Simulation summary

Crystal, Symmetry, System, Functional, Result
Ru3FeTi4, Pmmm, -, r2SCAN meta-GGA, formation energy from the elements -0.7 eV atom⁻¹
Sn3In2Mg2, Cmmm, 119Sn Mössbauer resonance, r2SCAN meta-GGA, ⟨δ⟩ relative to CaSnO3 or SnO2 2.76 mm/s
LaCuGa3, I4mm, -, r2SCAN meta-GGA, orbital-resolved DOS at EF for La 5d (eV⁻¹ per La atom) 0.51; orbital-resolved DOS at EF for La 4f (eV⁻¹ per La atom) 0.080; orbital-resolved DOS at EF for Cu 3d (eV⁻¹ per Cu atom) 0.082; orbital-resolved DOS at EF for Ga 4s (eV⁻¹ per Ga atom) 0.037; orbital-resolved DOS at EF for Ga 4p (eV⁻¹ per Ga atom) 0.22
NiPd3Te8, C2/m, -, r2SCAN+rVV10, DOS at the Fermi level 0.48 per eV per atom